When ZnMe2 adsorbed on α-cristobalite SiO2(101) with 2.4 OSiMe3 and 2.4 OH per nm² (coverage 0.61 × 10¹⁴ cm⁻², molecular state) is calculated with HSE06-D3//r²SCAN+rVV10 (remark: not checked against measurements; distant slab atoms move, so it may depend on the cell's size; one of several forms of this termination), the adsorption energy, negative when adsorption is favourable is -0.65 eV. When Ru(dmpd)2 adsorbed on Ru(0001) precovered with 10.1 H per nm² (1.59 nm² cell, dmpd: 2,4-dimethylpentadienyl) is calculated with optB88-vdW//rev-vdW-DF2 (remark: the same calculation in rev-vdW-DF2 missed its lab check on clean surfaces; the search may have missed a lower arrangement of the layer), the surface binding energy of the adsorbate, Eb (negative if bound) is -0.73 eV and the shift in adsorption energy vs. the clean surface (positive if weaker) is 0.38 eV. When dicobalt hexacarbonyl tert-butylacetylene adsorbed on amorphous Al2O3 with 7.2 OH per nm² (coverage 0.45 × 10¹⁴ cm⁻², molecular state) is calculated with ωB97M-V//r²SCAN+rVV10 (remark: not checked against measurements; one small patch, and a learned potential made the glass; the surface is metastable, as it has a lower form), the adsorption energy, negative when adsorption is favourable is -1.21 eV. When PH3 adsorbed on Si(100)-(2×1), with one OH and one H on each dimer, and every OH on the same side of the row (coverage 0.85 per nm², intact) is calculated with RPA+rSE@PBEsol//r²SCAN+rVV10 (remark: not checked against measurements), the adsorption energy, negative when adsorption is favourable is -0.34 eV. When atomic Zn adsorbed on W(110) is calculated with RPBE//rev-vdW-DF2 (remark: the same calculation in rev-vdW-DF2 missed its lab check), the surface binding energy of the adsorbate, Eb (negative if bound) is -1.15 eV and the formation energy relative to the Zn bulk phase is -0.42 eV. We ran ωB97M-V//r²SCAN+rVV10 on SF4/fluorinated m-HfO2(-111) (18.3 F nm⁻²) (coverage 0.76 × 10¹⁴ cm⁻², molecular state) (remark: not checked against measurements; partly dissociated, with a bond stretched by over 18%; the surface is metastable, as it has a lower form; at best metastable, as a reacted form is lower in r2SCAN+rVV10; a bond of the surface opens) and found that its adsorption energy, negative when adsorption is favourable is -1.01 eV. We ran rev-vdW-DF2 on Zr(NEtMe)4 adsorbed on Mo(110), with half a layer of O in threefold hollows (2×1) (coverage 0.55 × 10¹⁴ cm⁻², molecular state) (remark: not checked against measurements; at best metastable, as a reacted form is lower in r2SCAN+rVV10) and found that its adsorption energy, negative when adsorption is favourable is -2.03 eV. When the HCl–MoSi2(110) adsorption system (tetragonal substrate, molybdenum/silicon surface termination) is calculated with optB88-vdW//rev-vdW-DF2 (remark: the same calculation in rev-vdW-DF2 missed its lab check; some starts fell apart, so it may be short-lived), the surface binding energy of the adsorbate, Eb (negative if bound) is -0.51 eV. We ran RPBE-D3//r²SCAN+rVV10 on N2O adsorbed on amorphous Si3N4 with 4.3 NH2 and 4.3 NH per nm² (coverage 0.86 × 10¹⁴ cm⁻², molecular state) (remark: not checked against measurements; one small patch, and a learned potential made the glass; the surface is metastable, as it has a lower form) and found that its adsorption energy, negative when adsorption is favourable is -0.34 eV. When NH on hydroxylated anatase TiO2(001) with 4.7 terminal OH per nm² (coverage 0.78 × 10¹⁴ cm⁻², molecular state) is calculated with r²SCAN+rVV10 (remark: not checked against measurements; the real surface's reconstruction is left out; at best metastable, as a reacted form is lower in r2SCAN+rVV10), the adsorption energy, negative when adsorption is favourable is -1.62 eV. When HBr on unpassivated, bare Ir(111) (coverage 0.98 × 10¹⁴ cm⁻², molecular state) is calculated with r²SCAN+rVV10 (remark: this method missed its lab check; at best metastable, as a reacted form is lower in r2SCAN+rVV10), the adsorption energy, negative when adsorption is favourable is -0.47 eV. When HI/NH-terminated TiN(111), NH filling the next N layer (coverage 1.08 × 10¹⁴ cm⁻², molecular state) is calculated with rev-vdW-DF2 (remark: not checked against measurements; an idealized termination; at best metastable, as a reacted form is lower in r2SCAN+rVV10), the adsorption energy, negative when adsorption is favourable is -0.31 eV.